DFT results

Task: estimate the DFT (PBEsol) result for the (010) surface of TiSi (Cmmm) (8.3 Å film).
Answer: D(E) averaged from about 0.2 eV below to about 0.2 eV above E_F 0.854 states/eV per atom

Task: estimate the r2SCAN meta-GGA result for W2MoSi6(001) (C222, no. 21) (t_film = 6.6 Å).
Answer: E_surf 2.17 J/m2

Q: What does MACE-MPA-0 (machine-learned potential) give for CaPd2Ge2(100) (I4/mmm, no. 139) (t_film = 4.4 Å)?
A: The E_surf is 0.85 J/m2.

Task: estimate the DFT (PBEsol) result for TaNb4VN6 (P-6, no. 174).
Answer: cell volume per atom 10.9 Å³ per atom